{"compound": "Ni2YGeSb", "space_group": "I4mm", "method": "DFT-HSE06", "remark": "without LO-TO splitting", "highest-frequency Γ mode without LO–TO splitting [cm-1]": 262}
{"compound": "Ag2MgSiO4", "space_group": "I-42m", "method": "DFT-r2SCAN", "remark": "without LO-TO splitting", "highest-frequency Γ mode without LO–TO splitting [cm-1]": 873}
{"compound": "Ag2BaSiS4", "space_group": "I222", "system": "on the lattice of BaAg2SiSe4", "method": "DFT-r2SCAN", "remark": "without LO-TO splitting", "highest-frequency Γ mode without LO–TO splitting [cm-1]": 465}
{"compound": "Pb2HgSn3Se6 (lead mercury tin selenide)", "space_group": "C2/m", "system": "-2% uniaxial strain along [010]", "method": "PET-MAD-S 1.6 (machine-learned potential)", "remark": "without LO-TO splitting", "highest-frequency Γ mode without LO–TO splitting [cm-1]": 198}
{"compound": "ordered In0.5Ga0.25Al0.25P", "space_group": "P3m1", "system": "at 8 GPa", "method": "PET-MAD-S 1.6 (machine-learned potential)", "remark": "without LO-TO splitting", "highest-frequency Γ mode without LO–TO splitting [cm-1]": 488}
{"compound": "BaCuAs (barium copper arsenide)", "space_group": "P-6m2", "method": "DFT-r2SCAN", "remark": "without LO-TO splitting", "highest-frequency Γ mode without LO–TO splitting [cm-1]": 178}
{"compound": "TlGa2AlAs4 (thallium gallium aluminum arsenide)", "space_group": "I-42m", "method": "PET-OMAD-S (machine-learned potential)", "remark": "without LO-TO splitting", "highest-frequency Γ mode without LO–TO splitting [cm-1]": 358}
{"compound": "BSF", "space_group": "P21/m", "method": "HSE06+D3", "remark": "without LO-TO splitting", "highest-frequency Γ mode without LO–TO splitting [cm-1]": 1267}
{"compound": "Rh-Zn-In compound Rh2ZnIn", "space_group": "P4/mmm", "method": "HSE03", "remark": "without LO-TO splitting", "highest-frequency Γ mode without LO–TO splitting [cm-1]": 211}
{"compound": "D03 Fe3Ga", "space_group": "Fm-3m", "system": "at 2 GPa", "method": "DFT-r2SCAN", "remark": "without LO-TO splitting", "highest-frequency Γ mode without LO–TO splitting [cm-1]": 295}
{"compound": "Cu-Ir compound Cu2Ir", "space_group": "Cmcm", "method": "MACE-MPA-0 (machine-learned potential)", "remark": "without LO-TO splitting", "highest-frequency Γ mode without LO–TO splitting [cm-1]": 202}
{"compound": "CaIr2As2 (calcium iridium arsenide)", "space_group": "I4/mmm", "system": "on the lattice of SrIr2As2", "method": "DFT-HSE06", "remark": "without LO-TO splitting", "highest-frequency Γ mode without LO–TO splitting [cm-1]": 265}